Computed values

| compound | space group | method | formation energy [eV/atom] | lab value |
|---|---|---|---|---|
| Pb₃LaTe₄ | Pm3̄m | PET-OMAD-S (machine-learned potential) | -0.63 | - |
| MoTiSi | I4₁md | GGA-PBEsol | 0.14 | - |
| ZrHfC | R3m | r2SCAN meta-GGA | -0.77 | - |
| rock-salt BaS | Fm-3m | r2SCAN meta-GGA | -2.43 | formation enthalpy -110 kcal/mol, or -2.39 eV/atom (298 K) |
| Cd₃V | I4/mmm | r2SCAN meta-GGA | 0.18 | - |
| TiSiC2 | P-4m2 | GGA-PBE | -0.06 | - |
| KRbTe | F4̄3m | rSCAN | -1.17 | - |
| Heusler InPd₂Lu | - | PET-OMAD-S (machine-learned potential) | -0.81 | - |